Calculated properties

compound, symmetry, system, functional, remark, result
Mg2Au3TaO6, C2/m, -, "the study of doping limits (r²SCAN, against HSE06's band edges)", -, p-type Fermi-level pinning energy above the valence-band maximum -1.26 eV; n-type doping limit below the CBM 1.49 eV
tetragonal BaSrHf₂Pd₄, No. 123, -, PBEsol, -, ρ 9.67 g/cm3; formation energy ΔEcp relative to the most competing phases 76 meV atom⁻¹; total DOS at the Fermi energy 0.62 per eV per atom
orthorhombic TlZnO(AsO₄), No. 58, (101) surface plane, r2SCAN, -, E_surf 0.3 J m⁻²
tetragonal CuBe₅O₆, No. 131, -, r²SCAN+U, -, net magnetization 0.0 μB/atom
Sc15Zr21B4C36, Cm, (001) surface, RPBE, "on the second side of (001), O next to Sc, H to C", "E_ads(dissociated H₂O, adjacent fragments, RPBE) -1.11 eV"
hexagonal V₂ReN₃, No. 187, (0001) surface plane, r2SCAN, -, E_surf 1.8 J m⁻²
tetragonal CaMnSi, No. 129, -, r2SCAN, -, net magnetization 0.0 μB/atom
hexagonal Hf₂Sn₂C, No. 194, -, r2SCAN, -, ρ 10.50 g/cm3; formation energy ΔEcp relative to the most competing phases 60 meV atom⁻¹; cohesive energy per atom 5.98 eV/atom; total DOS at the Fermi energy 0.22 per eV per atom
tetragonal PdSiTe₂, No. 122, -, r2SCAN, -, ρ 5.89 g/cm3; formation energy ΔEcp relative to the most competing phases 291 meV atom⁻¹; cohesive energy per atom 3.35 eV/atom; total DOS at the Fermi energy 0.02 per eV per atom
rhombohedral Cs₃Cu₃Sb₂O₈, No. 166, -, "an optimally tuned hybrid (PBE-based, with a spin-orbit correction)", -, min. direct gap minus Eg (optimally tuned hybrid DFT) 0.01 eV
rhombohedral Sn₂Se₃, No. 166, "(0001) surface plane, slab: large", RPBE, -, RPBE adsorption energy of O 2.19 eV
Cu15BeB16PSe31, P1, -, r²SCANh, -, calculated Eg 2.0 eV
Ni21Pd7B, R-3, -, r2SCAN, -, net magnetization 0.6 μB/atom
MgCo3, Cmcm, -, r2SCAN, -, V/N 13 Å³/atom
monoclinic LiMgAlSi₃As₆, No. 4, -, HSEsol, -, V/N 22 Å³/atom
tetragonal PbCdZn₄BeIn₈Se₂₀, No. 82, -, r²SCAN+rVV10, -, V/N 27 Å³/atom